DFT results

| Formula | Space group | measured | Method | Remark | Calculated bandgap energy [eV] |
|---|---|---|---|---|---|
| PtSn₅Se₄ | I4/mmm, no. 139 | - | DFT-HSE06 | - | 0.00 |
| TlTi₂Cl₈ | P-1, no. 2 | - | DFT-HSE06 | - | 0.23 |
| HfOS | P2₁3, no. 198 | - | GW (G₀W₀@r²SCAN) | - | 4.37 |
| Ba₂SrSiO | P4/mmm, no. 123 | - | r²SCAN+rVV10 | - | 0.00 |
| La₄N₂S₃ | Pnnm, no. 58 | - | GW (G₀W₀@r²SCAN) | - | 2.03 |
| Ba₃WO₆ | Fm-3m, no. 225 | - | GW (G₀W₀@r²SCAN) | - | 4.48 |
| K₃LiPa₂Se₆ | C2/m, no. 12 | - | r²SCAN+rVV10 | - | 0.90 |
| CrThO4(IO3)2 | P212121 | - | DFT-HSE06 | - | 3.96 |
| RbLi4Ag3Cl12 | Im-3 | - | DFT-HSE06 | - | 0.00 |
| C10H12Cl2N4O2Zn | P-1 | - | DFT-HSE06 | - | 4.19 |
| InS | P-6m2 | InS (orthorhombic, Pnnm): band gap 1.9 eV | DFT-HSE06 | - | 1.66 |
| Er(OH)₂Br | P2₁/m, no. 11 | - | DFT-HSE06 | 4f levels left out | 5.24 |
| AgFe₂Mo₃O₁₂ | P-1, no. 2 | - | DFT-HSE06 | - | 1.19 |
| Ti2Nb2Mo3 | C2/m | - | DFT-r2SCAN | - | 0.00 |
| LaRhN | P4₂/mmc, no. 131 | - | DFT-r2SCAN | - | 0.00 |
| C₁₄H₉F₅N₂O₂ | P2₁, no. 4 | - | r²SCAN+rVV10 | - | 4.06 |
| C₁₁H₁₁N₃O₇ | P-1, no. 2 | - | DFT-HSE06 | - | 3.87 |
| C₂₈H₂₄CoN₄O₁₀ | P-1, no. 2 | - | DFT-HSE06 | - | 2.78 |
| K4MnO4 | P-1 | - | r²SCAN+U | - | 1.09 |
| Cs₃HoSb₂ | Ibam, no. 72 | - | r²SCAN+rVV10 | 4f levels left out | 1.11 |
| Dy(OH)₂Cl | P2₁/m, no. 11 | - | r²SCAN+rVV10 | 4f levels left out | 5.28 |
| Y₄MgRh₃O₁₂ | P-1, no. 2 | - | DFT-HSE06 | - | 0.09 |
| Na₃Mg₂RhO₆ | C2/m, no. 12 | - | DFT-HSE06 | - | 1.47 |
| GdYO2S | P3m1 | - | DFT-HSE06 | - | 4.12 |
| Ni2PdTe4 | Fd-3m | - | DFT-r2SCAN | - | 0.00 |
| CdIn₂GeAs₄ | I-42m, no. 121 | - | DFT-HSE06 | - | 0.47 |
| SrAcAl₃O₇ | Cmm2, no. 35 | - | DFT-HSE06 | - | 5.78 |
| C₂H₅LiS | P2₁/c, no. 14 | - | DFT-HSE06 | - | 4.48 |
| LiIrTl₂H₆ | P-3m1, no. 164 | - | DFT-HSE06 | - | 2.47 |
| ZnAlB | P3m1, no. 156 | - | DFT-r2SCAN | - | 0.00 |
| MgScVO4 | C2/m | - | DFT-HSE06 | - | 3.05 |
| CdO | Pm-3m, no. 221 | CdO (Fm-3m): optical gap 2.3 eV | DFT-HSE06 | - | 0.00 |